Simulation summary

Y$_{6}$P$_{5}$As (C2/m), (010) slab, d$_{slab}$ = 11.9 Å by HSE -> calculated energy band gap 0.00 eV